We ran HSE06 on As$_3$NaO$_9$Sr (P$\bar{1}$) and found that its calculated band gap is 5.20 eV.
We ran HSE06 on RbSbS3 (P21) and found that its calculated band gap is 2.49 eV.
We ran HSE06 on lithium calcium orthosilicate (Li$_2$CaSiO$_4$) (I$\bar{4}$2m) and found that its calculated band gap is 7.22 eV.
When In2Ga4O9 (P-1) is calculated with G0W0 with spin-orbit coupling, the calculated band gap is 4.20 eV.
Experiment gives Al2O3 (phase not stated) a band gap of 9.0 eV (approximate). When aluminium oxide (Al$_2$O$_3$) (Cmc2$_1$) is calculated with HSE06, the calculated band gap is 6.06 eV.
When the Hf-Zn compound Hf$_6$Zn$_7$ (R$\bar{3}$m) is calculated with r²SCAN, the calculated band gap is 0.00 eV.
We ran r²SCAN on B$_9$Ba$_3$O$_{18}$Sc (P6$_3$/m) and found that its calculated band gap is 5.97 eV.
We ran HSE06 on wurtz-stannite Cu$_2$HgS$_4$Si and found that its calculated band gap is 1.69 eV.
When BaSiO3 (P212121) is calculated with HSE06, the calculated band gap is 6.38 eV.
When CuBe2GaS4 (I-42m) is calculated with HSE06, the calculated band gap is 3.41 eV.
We ran HSE06 on As$_2$Ca$_3$P (P$\bar{6}$2m) and found that its calculated band gap is 0.47 eV.
We ran r²SCAN on C$_3$Hf$_8$N$_4$ (C2/m) and found that its calculated band gap is 0.00 eV.